Simulation summary

| crystal | space group | system | theory | remark | net magnetic moment μ [μ_B/atom] |
|---|---|---|---|---|---|
| orthorhombic intermetallic CoPt5 | Amm2 | - | hybrid DFT (HSE06) | - | 0.68 |
| monoclinic manganese tin sulfide (MnSnS3) | P2_1/m | spins ferromagnetic | hybrid DFT (HSE06) | - | 0.96 |
| trigonal intermetallic CoAg4Cu3 | P3m1 | -1.5% biaxial strain in the (10-10) plane | DFT (r2SCAN) | - | 0.24 |
| ScCoNiGe2 | I-4m2 | - | OFR2 | - | 0.21 |
| tetragonal intermetallic NdPd2Pb2 | I4/mmm | - | DFT (r2SCAN) | not the ground state | 0.75 |
| orthorhombic titanium vanadium oxide (Ti3VO8) | Immm | - | hybrid DFT (HSE06) | - | 0.08 |
| rhombohedral iron cobalt silicide (Fe3CoSi4) | R3 | - | OFR2 | - | 0.32 |
| trigonal intermetallic Co2In3 | P-3m1 | - | DFT (PBEsol) | - | 0.14 |
| trigonal calcium hafnium manganese oxide (Ca3HfMn2O9) | P-3m1 | on the lattice of Sr3HfMn2O9 | PBEsol+U | - | 0.00 |
| LiSc2RuO6 | C2/m | - | DFT (PBEsol) | - | 0.29 |
| orthorhombic intermetallic MoFe3 | Cmcm | - | DFT (r2SCAN) | doubtful | 1.50 |
| tetragonal oxygen | P4_12_12 | - | DD-RSH-CAM | - | 1.00 |
| monoclinic intermetallic FeCoPt4 | P2_1/m | - | DFT (r2SCAN) | - | 1.09 |
| tetragonal intermetallic VRuCu2 | P4/mmm | - | vdW-DF-cx | - | 0.03 |
| Pb3MnBi2O9 | P-3m1 | on the lattice of Ba3MnBi2O9 | hybrid DFT (HSE06) | - | 0.22 |
| hexagonal intermetallic UPtSn | P-62m | +0.5% uniaxial strain along [1-100] | hybrid DFT (HSE06) | - | 1.04 |
| Rb2UF6 | P-62m | - | PBEsol+SOC | - | 0.18 |
| tetragonal intermetallic LaMnAl6 | P4/mmm | - | DFT (r2SCAN) | - | 0.37 |
| SrV2MoO8 | C2/m | -1.5% biaxial strain in the (010) plane | DFT (r2SCAN) | - | 0.17 |
| monoclinic manganese iridium rhodium selenide (Mn3IrRhSe8) | Cm | at 4 GPa | DFT (r2SCAN) | not the ground state; doubtful: this method may have relaxed the cell to another structure than the given one | 0.85 |
| tetragonal intermetallic CrPt9Ag2 | P4/mmm | - | MS1 | - | 0.25 |
| hexagonal Mn4GaC2As | P-6m2 | at 3 GPa | DFT-LDA | - | 0.79 |
| rhombohedral rubidium praseodymium sulfide (RbPrS2) | R-3m | +1.5% biaxial strain in the (0001) plane, other dimensions held | DFT (PBEsol) | - | 0.50 |
| monoclinic cadmium manganese selenide (CdMnSe2) | Cm | +0.8% biaxial strain in the (001) plane | DFT (PBEsol) | - | 0.00 |
| tetragonal plutonium palladium silicide (PuPd2Si2) | I4/mmm | +0.8% biaxial strain in the (110) plane | DFT (r2SCAN) | - | 0.00 |
| hexagonal niobium cobalt germanide (NbCo3Ge2) | P6_3/mmc | - | DFT (PBEsol) | - | 0.03 |
| trigonal Ta2VS2Se4 | P3m1 | - | rev-vdW-DF2 | - | 0.09 |
| SrCu3Ge4O12 | Im-3 | +1% biaxial strain in the (001) plane | hybrid DFT (HSE06) | - | 0.15 |
| rhombohedral Mg2Mn2S3Se | R3m | on the lattice of Mg2Cd2S3Se | hybrid DFT (HSE06) | - | 1.25 |
| orthorhombic chromium diboride | Cmmm | spins 90° spiral | DFT (PBEsol) | - | 0.00 |
| ZnMn2TiO6 | R3 | +1.5% biaxial strain in the (0001) plane | hybrid DFT (HSE06) | - | 0.20 |
| tetragonal intermetallic RhCo2Ir2Al5 | P4/mmm | on the lattice of RhCo2Ni2Al5 | TM | - | 0.07 |